DFT results

At the a collision-limit estimate on ωB97M(2)//PBE0-D3(BJ) level, the gas-phase reaction BH2Et → BHEt + H (remark: not checked against measurements) shows a log10 of an upper bound on the high-pressure rate constant in s⁻¹ (200 °C) of -31.2, a log10 of an upper bound on the high-pressure rate constant in s⁻¹ (300 °C) of -22.8 and a log10 of an upper bound on the high-pressure rate constant in s⁻¹ (400 °C) of -16.9.
At the a collision-limit estimate on r2SCAN-D4//PBE0-D3(BJ) level, the gas-phase reaction Ti(OMe)3(SMe) → Ti(OMe)3 + SMe (remark: not checked against measurements) shows a log10 of an upper bound on the high-pressure rate constant in s⁻¹ (200 °C) of -12.6, a log10 of an upper bound on the high-pressure rate constant in s⁻¹ (300 °C) of -6.9 and a log10 of an upper bound on the high-pressure rate constant in s⁻¹ (400 °C) of -2.8.
According to a collision-limit estimate on ωB97M-V//PBE0-D3(BJ), the gas-phase reaction TaCl3(NMe2)2 → TaCl3(NMe2) + NMe2 (remark: not checked against measurements) has a log10 of an upper bound on the high-pressure rate constant in s⁻¹ (200 °C) of -11.7, a log10 of an upper bound on the high-pressure rate constant in s⁻¹ (300 °C) of -6.2 and a log10 of an upper bound on the high-pressure rate constant in s⁻¹ (400 °C) of -2.3.
According to a collision-limit estimate on r2SCAN-D4//PBE0-D3(BJ), the gas-phase reaction AsI → As + I (remark: not checked against measurements) has a log10 of an upper bound on the high-pressure rate constant in s⁻¹ (200 °C) of -9.3, a log10 of an upper bound on the high-pressure rate constant in s⁻¹ (300 °C) of -5.2 and a log10 of an upper bound on the high-pressure rate constant in s⁻¹ (400 °C) of -2.3.
According to a collision-limit estimate on ωB97M(2)//PBE0-D3(BJ), the gas-phase reaction Zr(OMe)4(OH2) → Zr(OMe)4 + H2O (remark: not checked against measurements; at the collision or kT/h limit) has a log10 of an upper bound on the high-pressure rate constant in s⁻¹ (400 °C) of 13.1.
At the a collision-limit estimate on PBE0-D3(BJ) level, the gas-phase reaction Cu(acac)(CO) → Cu(acac) + CO (acac: acetylacetonato) (remark: not checked against measurements) shows a log10 of an upper bound on the high-pressure rate constant in s⁻¹ (200 °C) of 0.0, a log10 of an upper bound on the high-pressure rate constant in s⁻¹ (300 °C) of 3.1 and a log10 of an upper bound on the high-pressure rate constant in s⁻¹ (400 °C) of 5.2.
According to a collision-limit estimate on PBE0-D3(BJ), the gas-phase reaction Pt(dmp)2 → Pt(dmp) + dmp (dmp: 3-dimethylaminopropyl) (remark: not checked against measurements) has a log10 of an upper bound on the high-pressure rate constant in s⁻¹ (200 °C) of -21.8, a log10 of an upper bound on the high-pressure rate constant in s⁻¹ (300 °C) of -14.0 and a log10 of an upper bound on the high-pressure rate constant in s⁻¹ (400 °C) of -8.5.
At the a collision-limit estimate on ωB97M-V//PBE0-D3(BJ) level, the gas-phase reaction TaCl4(NH2) → TaCl4 + NH2 (remark: not checked against measurements) shows a log10 of an upper bound on the high-pressure rate constant in s⁻¹ (200 °C) of -19.4, a log10 of an upper bound on the high-pressure rate constant in s⁻¹ (300 °C) of -12.8 and a log10 of an upper bound on the high-pressure rate constant in s⁻¹ (400 °C) of -8.2.
At the a collision-limit estimate on r2SCAN-D4//PBE0-D3(BJ) level, the gas-phase reaction [Ta(OMe)5]2 → 2 Ta(OMe)5 (remark: not checked against measurements) shows a log10 of an upper bound on the high-pressure rate constant in s⁻¹ (200 °C) of 6.0, a log10 of an upper bound on the high-pressure rate constant in s⁻¹ (300 °C) of 8.6 and a log10 of an upper bound on the high-pressure rate constant in s⁻¹ (400 °C) of 10.5.
At the a collision-limit estimate on ωB97M-V//PBE0-D3(BJ) level, the gas-phase reaction SeH(NH2) → SeH + NH2 (remark: not checked against measurements) shows a log10 of an upper bound on the high-pressure rate constant in s⁻¹ (200 °C) of -8.4, a log10 of an upper bound on the high-pressure rate constant in s⁻¹ (300 °C) of -3.9 and a log10 of an upper bound on the high-pressure rate constant in s⁻¹ (400 °C) of -0.8.
At the a collision-limit estimate on PBE0-D3(BJ) level, the gas-phase reaction ZrCl3(OSiH3) → ZrCl2(OSiH3) + Cl (remark: not checked against measurements) shows a log10 of an upper bound on the high-pressure rate constant in s⁻¹ (200 °C) of -35.1, a log10 of an upper bound on the high-pressure rate constant in s⁻¹ (300 °C) of -25.8 and a log10 of an upper bound on the high-pressure rate constant in s⁻¹ (400 °C) of -19.3.
According to a collision-limit estimate on PBE0-D3(BJ), the gas-phase reaction Ir(mmp)3 → Ir(mmp)2 + mmp (mmp: 1-methoxy-2-methyl-2-propoxo) (remark: not checked against measurements) has a log10 of an upper bound on the high-pressure rate constant in s⁻¹ (200 °C) of -1.0, a log10 of an upper bound on the high-pressure rate constant in s⁻¹ (300 °C) of 3.0 and a log10 of an upper bound on the high-pressure rate constant in s⁻¹ (400 °C) of 5.8.
According to a collision-limit estimate on CCSD(T)//PBE0-D3(BJ), the gas-phase reaction GaMe2(NMe2) → GaMe2 + NMe2 (remark: not checked against measurements) has a log10 of an upper bound on the high-pressure rate constant in s⁻¹ (200 °C) of -18.5, a log10 of an upper bound on the high-pressure rate constant in s⁻¹ (300 °C) of -11.9 and a log10 of an upper bound on the high-pressure rate constant in s⁻¹ (400 °C) of -7.2.
At the a collision-limit estimate on r2SCAN-D4//PBE0-D3(BJ) level, the gas-phase reaction BBr → B + Br (remark: not checked against measurements) shows a log10 of an upper bound on the high-pressure rate constant in s⁻¹ (200 °C) of -31.9, a log10 of an upper bound on the high-pressure rate constant in s⁻¹ (300 °C) of -23.7 and a log10 of an upper bound on the high-pressure rate constant in s⁻¹ (400 °C) of -17.8.
According to a collision-limit estimate on r2SCAN-D4//PBE0-D3(BJ), the gas-phase reaction CrO2(NEt2)2 → CrO2(NEt2) + NEt2 (remark: not checked against measurements) has a log10 of an upper bound on the high-pressure rate constant in s⁻¹ (200 °C) of -6.3, a log10 of an upper bound on the high-pressure rate constant in s⁻¹ (300 °C) of -1.5 and a log10 of an upper bound on the high-pressure rate constant in s⁻¹ (400 °C) of 1.8.
At the a collision-limit estimate on ωB97M-V//PBE0-D3(BJ) level, the gas-phase reaction ZnMe(CF3) → Zn(CF3) + Me (remark: not checked against measurements) shows a log10 of an upper bound on the high-pressure rate constant in s⁻¹ (200 °C) of -16.6, a log10 of an upper bound on the high-pressure rate constant in s⁻¹ (300 °C) of -10.6 and a log10 of an upper bound on the high-pressure rate constant in s⁻¹ (400 °C) of -6.3.
According to a collision-limit estimate on ωB97M-V//PBE0-D3(BJ), the gas-phase reaction SiF3(NH2) → SiF2(NH2) + F (remark: not checked against measurements) has a log10 of an upper bound on the high-pressure rate constant in s⁻¹ (200 °C) of -58.0, a log10 of an upper bound on the high-pressure rate constant in s⁻¹ (300 °C) of -44.8 and a log10 of an upper bound on the high-pressure rate constant in s⁻¹ (400 °C) of -35.6.
At the a collision-limit estimate on ωB97M-V//PBE0-D3(BJ) level, the gas-phase reaction Zn(CF3)2 → Zn(CF3) + CF3 (remark: not checked against measurements) shows a log10 of an upper bound on the high-pressure rate constant in s⁻¹ (200 °C) of -13.9, a log10 of an upper bound on the high-pressure rate constant in s⁻¹ (300 °C) of -8.1 and a log10 of an upper bound on the high-pressure rate constant in s⁻¹ (400 °C) of -4.1.
At the a collision-limit estimate on ωB97M-V//PBE0-D3(BJ) level, the gas-phase reaction Ta(SiH3)Cl4 → Ta(SiH3)Cl3 + Cl (remark: not checked against measurements) shows a log10 of an upper bound on the high-pressure rate constant in s⁻¹ (200 °C) of -23.6, a log10 of an upper bound on the high-pressure rate constant in s⁻¹ (300 °C) of -16.6 and a log10 of an upper bound on the high-pressure rate constant in s⁻¹ (400 °C) of -11.6.
According to a collision-limit estimate on PBE0-D3(BJ), the gas-phase reaction Zn(SiH3)Cl → Zn(SiH3) + Cl (remark: not checked against measurements) has a log10 of an upper bound on the high-pressure rate constant in s⁻¹ (200 °C) of -31.6, a log10 of an upper bound on the high-pressure rate constant in s⁻¹ (300 °C) of -23.1 and a log10 of an upper bound on the high-pressure rate constant in s⁻¹ (400 °C) of -17.1.
At the a collision-limit estimate on PBE0-D3(BJ) level, the gas-phase reaction Pd(PMe3)3 → Pd(PMe3)2 + PMe3 (remark: not checked against measurements) shows a log10 of an upper bound on the high-pressure rate constant in s⁻¹ (200 °C) of 8.0, a log10 of an upper bound on the high-pressure rate constant in s⁻¹ (300 °C) of 9.8 and a log10 of an upper bound on the high-pressure rate constant in s⁻¹ (400 °C) of 11.0.
At the a collision-limit estimate on ωB97M(2)//PBE0-D3(BJ) level, the gas-phase reaction Si(nPr)4 → Si(nPr)3 + nPr (remark: not checked against measurements) shows a log10 of an upper bound on the high-pressure rate constant in s⁻¹ (200 °C) of -20.5, a log10 of an upper bound on the high-pressure rate constant in s⁻¹ (300 °C) of -13.2 and a log10 of an upper bound on the high-pressure rate constant in s⁻¹ (400 °C) of -8.1.
At the a collision-limit estimate on PBE0-D3(BJ) level, the gas-phase reaction ZnH2 → ZnH + H (remark: not checked against measurements) shows a log10 of an upper bound on the high-pressure rate constant in s⁻¹ (200 °C) of -18.0, a log10 of an upper bound on the high-pressure rate constant in s⁻¹ (300 °C) of -11.9 and a log10 of an upper bound on the high-pressure rate constant in s⁻¹ (400 °C) of -7.6.
At the a collision-limit estimate on PBE0-D3(BJ) level, the gas-phase reaction MoO → Mo + O (remark: not checked against measurements) shows a log10 of an upper bound on the high-pressure rate constant in s⁻¹ (200 °C) of -38.5, a log10 of an upper bound on the high-pressure rate constant in s⁻¹ (300 °C) of -29.1 and a log10 of an upper bound on the high-pressure rate constant in s⁻¹ (400 °C) of -22.5.
According to a collision-limit estimate on ωB97M-V//PBE0-D3(BJ), the gas-phase reaction SeCl(OtBu) → SeCl + OtBu (remark: not checked against measurements) has a log10 of an upper bound on the high-pressure rate constant in s⁻¹ (200 °C) of -7.0, a log10 of an upper bound on the high-pressure rate constant in s⁻¹ (300 °C) of -2.6 and a log10 of an upper bound on the high-pressure rate constant in s⁻¹ (400 °C) of 0.6.
At the a collision-limit estimate on CCSD(T)//PBE0-D3(BJ) level, the gas-phase reaction SbPhCl2 → SbCl2 + Ph (remark: not checked against measurements) shows a log10 of an upper bound on the high-pressure rate constant in s⁻¹ (200 °C) of -12.7, a log10 of an upper bound on the high-pressure rate constant in s⁻¹ (300 °C) of -7.1 and a log10 of an upper bound on the high-pressure rate constant in s⁻¹ (400 °C) of -3.2.
According to a collision-limit estimate on PBE0-D3(BJ), the gas-phase reaction In(acnac)3 → In(acnac)2 + acnac (acnac: 4-methylamino-3-penten-2-onato) (remark: not checked against measurements) has a log10 of an upper bound on the high-pressure rate constant in s⁻¹ (200 °C) of -15.9, a log10 of an upper bound on the high-pressure rate constant in s⁻¹ (300 °C) of -9.3 and a log10 of an upper bound on the high-pressure rate constant in s⁻¹ (400 °C) of -4.7.
At the a collision-limit estimate on ωB97M(2)//PBE0-D3(BJ) level, the gas-phase reaction HfMe3 → HfMe2 + Me (remark: not checked against measurements) shows a log10 of an upper bound on the high-pressure rate constant in s⁻¹ (200 °C) of -16.7, a log10 of an upper bound on the high-pressure rate constant in s⁻¹ (300 °C) of -10.8 and a log10 of an upper bound on the high-pressure rate constant in s⁻¹ (400 °C) of -6.6.
At the a collision-limit estimate on ωB97M(2)//PBE0-D3(BJ) level, the gas-phase reaction GaMe2Ph → GaMe2 + Ph (remark: not checked against measurements) shows a log10 of an upper bound on the high-pressure rate constant in s⁻¹ (200 °C) of -22.0, a log10 of an upper bound on the high-pressure rate constant in s⁻¹ (300 °C) of -14.8 and a log10 of an upper bound on the high-pressure rate constant in s⁻¹ (400 °C) of -9.7.
At the a collision-limit estimate on PBE0-D3(BJ) level, the gas-phase reaction TaCl4(OSiH3) → TaCl4 + OSiH3 (remark: not checked against measurements) shows a log10 of an upper bound on the high-pressure rate constant in s⁻¹ (200 °C) of -29.3, a log10 of an upper bound on the high-pressure rate constant in s⁻¹ (300 °C) of -20.8 and a log10 of an upper bound on the high-pressure rate constant in s⁻¹ (400 °C) of -14.9.
According to a collision-limit estimate on ωB97M-V//PBE0-D3(BJ), the gas-phase reaction TiH3 → TiH2 + H (remark: not checked against measurements) has a log10 of an upper bound on the high-pressure rate constant in s⁻¹ (200 °C) of -11.1, a log10 of an upper bound on the high-pressure rate constant in s⁻¹ (300 °C) of -6.3 and a log10 of an upper bound on the high-pressure rate constant in s⁻¹ (400 °C) of -2.9.
At the a collision-limit estimate on r2SCAN-D4//PBE0-D3(BJ) level, the gas-phase reaction [WH5]2 → 2 WH5 (remark: not checked against measurements) shows a log10 of an upper bound on the high-pressure rate constant in s⁻¹ (200 °C) of -21.9, a log10 of an upper bound on the high-pressure rate constant in s⁻¹ (300 °C) of -14.7 and a log10 of an upper bound on the high-pressure rate constant in s⁻¹ (400 °C) of -9.7.